DFT results

double perovskite Sr$_2$CaWO$_6$ [P2$_1$/c], (011) facet; r²SCAN (remark: perhaps lowered by a distortion); γ$_{surf}$: 1.24 J m-2
orthorhombic Mn$_3$FeGe$_2$ [Ibam], (011) facet; r²SCAN; γ$_{surf}$: 1.21 J m-2